crystal	space group	case	theory	result
cubic LaCd2	Fd-3m	-	OFR2	electronic density of states near the Fermi level (within about 0.2 eV) 0.628 states/eV per atom
monoclinic Ag2TiCrS4	P2/m	same cell size and shape as Na2TiCrS4	DFT-r2SCAN	electronic density of states near the Fermi level (within about 0.2 eV) 0.379 states/eV per atom; spin polarisation near the Fermi level 99.99 %; highest spin magnetic moment among all atomic sites 3.114 Bohr magnetons